Computed values

r2SCAN+rVV10 predicts that P-3m1 Ca(OH)2(0001) on Im-3m Fe(111) (remark: this method missed its lab check) has a static dielectric constant ε_⊥ of the film perpendicular to its plane of 4.31. r2SCAN+rVV10 predicts that a BeO (10-10) (P63mc)/TiN (100) (Fm-3m) junction (remark: this method missed its lab check) has a static dielectric constant ε_⊥ of the film perpendicular to its plane of 6.71. r2SCAN+rVV10 predicts that a HfO2 (001) (P42/nmc)/Cu (100) (Fm-3m) junction (remark: this method missed its lab check) has a static dielectric constant ε_⊥ of the film perpendicular to its plane of 16.1. r2SCAN+rVV10 gives a ScAlN2 (110) (Pmc21)/W (110) (Im-3m) junction (remark: this method missed its lab check) a static dielectric constant ε_⊥ of the film perpendicular to its plane of 10.3. r2SCAN+rVV10 predicts that a HfO2 (111) (Fm-3m)/MoTe2 monolayer junction (remark: it rests on a soft mode; this method missed its lab check) has a static dielectric constant ε_⊥ of the film perpendicular to its plane of 33.2. r2SCAN+rVV10 predicts that a LaAlO3 (110) (Pm-3m) (distorted by relaxation)/Ir (110) (Fm-3m) junction (remark: this method missed its lab check) has a static dielectric constant ε_⊥ of the film perpendicular to its plane of 29.7. r2SCAN+rVV10 predicts that I-42m Zr3GeO8(001) on Fm-3m TiC(100) (remark: this method missed its lab check) has a static dielectric constant ε_⊥ of the film perpendicular to its plane of 15.7. r2SCAN+rVV10 gives an YScO3 (110) (Pnma)/MoS2 monolayer junction (remark: this method missed its lab check) a static dielectric constant ε_⊥ of the film perpendicular to its plane of 24.2. r2SCAN+rVV10 gives a La2Hf2O7 (110) (Fd-3m)/W (110) (Im-3m) junction (remark: this method missed its lab check) a static dielectric constant ε_⊥ of the film perpendicular to its plane of 25.1. r2SCAN+rVV10 gives an Y2O3 (110) (Ia-3)/Mo (110) (Im-3m) junction (remark: this method missed its lab check) a static dielectric constant ε_⊥ of the film perpendicular to its plane of 12.5. r2SCAN+rVV10 gives a SrF2 (111) (Fm-3m)/Ru (0001) (P63/mmc) junction (remark: this method missed its lab check) a static dielectric constant ε_⊥ of the film perpendicular to its plane of 6.40. r2SCAN+rVV10 predicts that a BN (0001) (P63/mmc)/Co (0001) (P63/mmc) junction (remark: this method missed its lab check) has a static dielectric constant ε_⊥ of the film perpendicular to its plane of 3.24. r2SCAN+rVV10 predicts that a LaOF (001) (P4/nmm)/Au (100) (Fm-3m) junction (remark: this method missed its lab check) has a static dielectric constant ε_⊥ of the film perpendicular to its plane of 10.7. r2SCAN+rVV10 predicts that a LaOCl (001) (P4/nmm)/Mo2N (001) (I41/amd) junction (remark: this method missed its lab check) has a static dielectric constant ε_⊥ of the film perpendicular to its plane of 10.5. r2SCAN+rVV10 predicts that a BaZrO3 (110) (Pm-3m)/Ni (110) (Fm-3m) junction (remark: it rests on a soft mode; this method missed its lab check) has a static dielectric constant ε_⊥ of the film perpendicular to its plane of 48.7. r2SCAN+rVV10 gives Fm-3m SrF2(110) on Fm-3m Ag(110) (remark: this method missed its lab check) a static dielectric constant ε_⊥ of the film perpendicular to its plane of 6.40. r2SCAN+rVV10 gives a Si2CN4 (100) (Aea2)/Au (111) (Fm-3m) junction (remark: this method missed its lab check) a static dielectric constant ε_⊥ of the film perpendicular to its plane of 5.12. r2SCAN+rVV10 predicts that a TeO2 (101) (P41212)/Pd (110) (Fm-3m) junction (remark: this method missed its lab check) has a static dielectric constant ε_⊥ of the film perpendicular to its plane of 22.5. r2SCAN+rVV10 predicts that a La2Hf2O7 (110) (Fd-3m)/Pd (110) (Fm-3m) junction (remark: this method missed its lab check) has a static dielectric constant ε_⊥ of the film perpendicular to its plane of 25.0. r2SCAN+rVV10 gives a BaF2 (111) (Fm-3m)/TiC (100) (Fm-3m) junction (remark: this method missed its lab check) a static dielectric constant ε_⊥ of the film perpendicular to its plane of 7.44. r2SCAN+rVV10 predicts that a La2SiO5 (010) (P21/c)/Rh (111) (Fm-3m) junction (remark: this method missed its lab check) has a static dielectric constant ε_⊥ of the film perpendicular to its plane of 14.8. r2SCAN+rVV10 gives a LaOF (100) (P4/nmm)/FeCo (110) (Pm-3m) junction (remark: this method missed its lab check) a static dielectric constant ε_⊥ of the film perpendicular to its plane of 15.0. r2SCAN+rVV10 gives an Al2O3 (0001) (R-3c)/Ni (111) (Fm-3m) junction (remark: this method missed its lab check) a static dielectric constant ε_⊥ of the film perpendicular to its plane of 11.3. r2SCAN+rVV10 predicts that a SrHfO3 (001) (Pnma)/WSe2 monolayer junction (remark: this method missed its lab check) has a static dielectric constant ε_⊥ of the film perpendicular to its plane of 26.0. r2SCAN+rVV10 predicts that P-1 HfZrO4(001) on Fm-3m Rh(100) (remark: this method missed its lab check) has a static dielectric constant ε_⊥ of the film perpendicular to its plane of 15.4. r2SCAN+rVV10 predicts that C2/c Nb2O5(100) on Fm-3m Pt(111) (remark: it rests on a soft mode; this method missed its lab check) has a static dielectric constant ε_⊥ of the film perpendicular to its plane of 40.2. r2SCAN+rVV10 predicts that a SrHfO3 (010) (Pnma)/Pd (100) (Fm-3m) junction (remark: this method missed its lab check) has a static dielectric constant ε_⊥ of the film perpendicular to its plane of 28.6. r2SCAN+rVV10 gives a CaF2 (110) (Fm-3m)/SrRuO3 (100) (Pnma) junction (remark: this method missed its lab check) a static dielectric constant ε_⊥ of the film perpendicular to its plane of 6.98. r2SCAN+rVV10 gives Aea2 Si2CN4(100) on P63/mmc Ti(0001), which rearranged (remark: this method missed its lab check) a static dielectric constant ε_⊥ of the film perpendicular to its plane of 5.12. r2SCAN+rVV10 predicts that Pca21 HfO2(100) on Fm-3m NbN(100) (remark: this method missed its lab check) has a static dielectric constant ε_⊥ of the film perpendicular to its plane of 18.6. r2SCAN+rVV10 predicts that a SiO2 (001) (I-42d)/Ni (100) (Fm-3m) junction (remark: this method missed its lab check) has a static dielectric constant ε_⊥ of the film perpendicular to its plane of 4.02. r2SCAN+rVV10 predicts that a LaOCl (001) (P4/nmm)/Ni (110) (Fm-3m) junction (remark: this method missed its lab check) has a static dielectric constant ε_⊥ of the film perpendicular to its plane of 10.5.